DFT (r2SCAN) predicts that chalcopyrite copper gallium ditelluride has a formation enthalpy of -0.35 eV per atom. As measured, it has a formation enthalpy of -168.2 kJ/mol.

vdW-DF-cx gives 1T-Nb2CS2 a formation enthalpy of -1.01 eV per atom.

DFT (r2SCAN) predicts that La3Pd2Al9 in Imm2, no. 44 has a formation enthalpy of -0.61 eV per atom.

DFT (r2SCAN) gives LiPa3O8 in Pm-3m, no. 221 a formation enthalpy of -3.71 eV per atom.